transition-state theory on r2SCAN+rVV10 gives an Au adatom at a close-packed step edge on Au(100) (remark: this method missed its lab check on barriers) a step-down hop rate per path at 25 °C of 0.034 s⁻¹, a step-down hop rate per path at 100 °C of 20 s⁻¹, a step-down hop rate per path at 250 °C of 30000 s⁻¹ and a step-down hop rate per path at 400 °C of 1.7e+06 s⁻¹. transition-state theory on RPBE with r2SCAN+rVV10's prefactor predicts that a single Al adatom at a close-packed step on vicinal Ir(100) (remark: the same calculation in r2SCAN+rVV10 missed its lab check on barriers) has a step-down hop rate per path at 25 °C of 5e-09 s⁻¹, a step-down hop rate per path at 100 °C of 9.2e-05 s⁻¹, a step-down hop rate per path at 250 °C of 6.7 s⁻¹ and a step-down hop rate per path at 400 °C of 3300 s⁻¹. transition-state theory on RPBE with PBEsol's prefactor gives a single Cr adatom at a B step (with a triangular microfacet) of Rh(111) (remark: the same calculation in r2SCAN+rVV10 missed its lab check on barriers; the search for paths was incomplete; a saddle lies slightly off the traced path) a step-down hop rate per path at 25 °C of 13000 s⁻¹, a step-down hop rate per path at 100 °C of 580000 s⁻¹, a step-down hop rate per path at 250 °C of 4.4e+07 s⁻¹ and a step-down hop rate per path at 400 °C of 4.8e+08 s⁻¹. transition-state theory on PBEsol predicts that an isolated Rh adatom at the A step of stepped Pd(111) (square microfacet) (remark: the same calculation in r2SCAN+rVV10 missed its lab check on barriers; the adatom is metastable, as it's lower once it enters or rearranges the surface) has a step-down hop rate per path at 25 °C of 0.21 s⁻¹, a step-down hop rate per path at 100 °C of 88 s⁻¹, a step-down hop rate per path at 250 °C of 85000 s⁻¹ and a step-down hop rate per path at 400 °C of 3.9e+06 s⁻¹. transition-state theory on RPBE with PBEsol's prefactor predicts that a single Ti adatom at a B-type step on Ti(0001) (remark: the same calculation in r2SCAN+rVV10 missed its lab check on barriers; functionals disagree on its spin) has a step-down hop rate per path at 25 °C of 8.2e-10 s⁻¹, a step-down hop rate per path at 100 °C of 1.7e-05 s⁻¹, a step-down hop rate per path at 250 °C of 1.4 s⁻¹ and a step-down hop rate per path at 400 °C of 740 s⁻¹. transition-state theory on RPBE with r2SCAN+rVV10's prefactor predicts that an Pt adatom at a close-packed step edge on Pt(100) (remark: the same calculation in r2SCAN+rVV10 missed its lab check on barriers) has a step-down hop rate per path at 25 °C of 3.3e-05 s⁻¹, a step-down hop rate per path at 100 °C of 0.080 s⁻¹, a step-down hop rate per path at 250 °C of 580 s⁻¹ and a step-down hop rate per path at 400 °C of 80000 s⁻¹. transition-state theory on RPBE gives a single Co adatom at a close-packed step of fcc Co(100) (remark: the same calculation in r2SCAN+rVV10 missed its lab check on barriers) a step-down hop rate per path at 25 °C of 4.8e-06 s⁻¹, a step-down hop rate per path at 100 °C of 0.019 s⁻¹, a step-down hop rate per path at 250 °C of 250 s⁻¹ and a step-down hop rate per path at 400 °C of 47000 s⁻¹. transition-state theory on r2SCAN+rVV10 gives a single Rh adatom at a B step (with a triangular microfacet) of Ag(111) (remark: this method missed its lab check on barriers; the adatom is metastable, as it's lower once it enters or rearranges the surface) a step-down hop rate per path at 25 °C of 22 s⁻¹, a step-down hop rate per path at 100 °C of 3600 s⁻¹, a step-down hop rate per path at 250 °C of 1.2e+06 s⁻¹ and a step-down hop rate per path at 400 °C of 2.9e+07 s⁻¹. transition-state theory on r2SCAN+rVV10 gives a single Al adatom at a B step (with a triangular microfacet), with Ge in every second site of its edge, of Al(111) (remark: this method missed its lab check on barriers; the adatom is metastable, as it's lower once it enters or rearranges the surface; the added element's arrangement is assumed) a step-down hop rate per path at 25 °C of 7.9e+10 s⁻¹. transition-state theory on r2SCAN+rVV10 predicts that Ti/Mg(0001) (single adatom, B step, triangular microfacet) (remark: this method missed its lab check on barriers; the adatom is metastable, as it's lower once it enters or rearranges the surface) has a step-down hop rate per path at 25 °C of 670 s⁻¹, a step-down hop rate per path at 100 °C of 58000 s⁻¹, a step-down hop rate per path at 250 °C of 9.2e+06 s⁻¹ and a step-down hop rate per path at 400 °C of 1.5e+08 s⁻¹. transition-state theory on RPBE with PBEsol's prefactor gives a single Ni adatom at a close-packed step on vicinal Ta(110) (remark: the same calculation in r2SCAN+rVV10 missed its lab check on barriers) a step-down hop rate per path at 25 °C of 7.5e-06 s⁻¹, a step-down hop rate per path at 100 °C of 0.024 s⁻¹, a step-down hop rate per path at 250 °C of 230 s⁻¹ and a step-down hop rate per path at 400 °C of 38000 s⁻¹. transition-state theory on RPBE with r2SCAN+rVV10's prefactor gives an isolated Fe adatom at the A step of stepped Os(0001) (square microfacet) (remark: the same calculation in r2SCAN+rVV10 missed its lab check on barriers) a step-down hop rate per path at 25 °C of 26000 s⁻¹, a step-down hop rate per path at 100 °C of 1.1e+06 s⁻¹, a step-down hop rate per path at 250 °C of 7.9e+07 s⁻¹ and a step-down hop rate per path at 400 °C of 8.4e+08 s⁻¹. transition-state theory on PBEsol predicts that an isolated Mn adatom at the A step of stepped Hf(0001) (square microfacet) (remark: the same calculation in r2SCAN+rVV10 missed its lab check on barriers; functionals disagree on its spin; the prefactor is assumed, and may be tenfold off) has a step-down hop rate per path at 25 °C of 460000 s⁻¹, a step-down hop rate per path at 100 °C of 9.4e+06 s⁻¹, a step-down hop rate per path at 250 °C of 3e+08 s⁻¹ and a step-down hop rate per path at 400 °C of 2e+09 s⁻¹. transition-state theory on PBEsol gives a single Mo adatom at a close-packed step of V(110) (remark: the same calculation in r2SCAN+rVV10 missed its lab check on barriers; the adatom is metastable, as it's lower once it enters or rearranges the surface) a step-down hop rate per path at 25 °C of 1.1e-13 s⁻¹, a step-down hop rate per path at 100 °C of 1.4e-08 s⁻¹, a step-down hop rate per path at 250 °C of 0.0086 s⁻¹ and a step-down hop rate per path at 400 °C of 14 s⁻¹. transition-state theory on r2SCAN+rVV10 with PBEsol's prefactor gives an isolated Cu adatom at the A step of stepped Zr(0001) (square microfacet) (remark: this method missed its lab check on barriers; the slab's magnetism may be an artefact) a step-down hop rate per path at 25 °C of 6.8 s⁻¹, a step-down hop rate per path at 100 °C of 1400 s⁻¹, a step-down hop rate per path at 250 °C of 600000 s⁻¹ and a step-down hop rate per path at 400 °C of 1.7e+07 s⁻¹. transition-state theory on RPBE with r2SCAN+rVV10's prefactor predicts that Cu/Zn(0001) (single adatom, B step, triangular microfacet) (remark: the same calculation in r2SCAN+rVV10 missed its lab check on barriers; only a scale, as the barrier is under 3 kT) has a step-down hop rate per path at 25 °C of 5.9e+11 s⁻¹, a step-down hop rate per path at 100 °C of 7.5e+11 s⁻¹, a step-down hop rate per path at 250 °C of 1e+12 s⁻¹ and a step-down hop rate per path at 400 °C of 1.2e+12 s⁻¹.